Formula	Space group	System	Functional	Remark	Result
shorted FeCAP made of (001)-oriented Pca21 ZrO₂ and (111)-oriented, nitrogen-terminated ZrN electrodes	-	8 cation planes thick, rock-salt ZrN strained to fit the film, single domain, polarization counted from cubic fluorite, at the interface that the polarization points toward	r²SCAN+rVV10	not checked against measurements; the electrode is strained by up to 6.2%; an electrode reconstructed; an interface reacted; the film reconstructed here	areal density of contacts from the film's Zr to the electrode's N 10.0 per nm²; shortest length of contacts from the film's Zr to the electrode's N 2.00 Å; mean length of contacts from the film's Zr to the electrode's N 2.21 Å; areal density of contacts from the film's O to the electrode's Zr 11.3 per nm²; shortest length of contacts from the film's O to the electrode's Zr 2.07 Å; mean length of contacts from the film's O to the electrode's Zr 2.24 Å
titanium at the Σ9 (221)[11̄0] symmetric tilt grain boundary in fcc iridium	-	solute on the Ir site 1.7 Å away from the interface plane, boundary area of 0.89 nm² per solute atom	DFT (r2SCAN)	this method missed its lab check	segregation energy from a substitutional site in bulk Ir (negative if bound) 0.21 eV
SiF(NH₂)₃ + NH₃ → Si(NH₂)₄ + HF protolysis transition state in the gas phase	-	singlet reaction channel	ωB97X-D3(BJ)	-	H-F distance (forming bond) 1.37 Å; H-F Mayer bond order (forming bond) 0.28
α-As₂Te₃	C2/m, No. 12	vanadium replacing As, 4i Wyckoff site, 6 Te neighbours, mean distance 2.87 Å	r²SCAN+rVV10	-	distance from the V atom to its nearest neighbour, Te (charge 0) 2.75 Å; displacement of the V atom from the lattice site (charge 0) 0.11 Å; distance from the V atom to its nearest neighbour, Te (charge -1) 2.77 Å; displacement of the V atom from the lattice site (charge -1) 0.13 Å
InAl7N8	Cm	Ir on In's site, an ordered alloy	r²SCAN with HSE06 band edges	spin-orbit coupling matters here, and is left out; less sure for a partly filled d or f shell; the host's gap may be too narrow	transition level above valence band (-1/-2) 4.10 eV; transition level below conduction band (-1/-2) 0.43 eV
MoBr₄* → MoBr₃* + Br* on Mo(110) already carrying 14.3 × 10¹⁴ Zn adatoms/cm²	-	surface cell area 1.12 nm²	r²SCAN+rVV10//rev-vdW-DF2	the same calculation in rev-vdW-DF2 missed its lab check on clean surfaces' barriers	activation barrier from the adsorbed reactant 0.85 eV; energy of the transition state relative to the gas-phase reactant -2.30 eV
amorphous oxide with a metal composition of In:Ga:Zn = 2:1:3	-	Zn atom (bonded to 4 O; 3.58 Å from the defect) at an O vacancy holding one H (charge +1; as H on metal; the missing O was bonded to 1 Ga and 3 Zn; nearest metals Zn at 1.8 Å, Zn at 2.0 Å, Zn at 2.3 Å, Ga at 2.9 Å and Zn at 3.4 Å)	LAK on r²SCAN geometries	such values missed their lab check; a learned potential made the glass	quadrupole coupling C_Q of ⁶⁷Zn 19.6 MHz
(0001)-oriented α-Al₂O₃ with a hydroxylated surface (15.3 bridging OH sites/nm²)	-	band of the bend of OH bonded to two Al (mixed with the wag of CH2 bonded to C and Ru; the 2nd highest in wavenumber of 3 such; one mode per cell) at the reacting site after the step Ru(dmbd)(CO)3 → Ru(dmbd)(CO)2* + CO (dmbd = 2,3-dimethylbutadiene), cell area 1.4 nm²	rev-vdW-DF2	not checked against measurements; the product may have lower forms	infrared intensity (per cell, field normal to the surface) 2.2 km/mol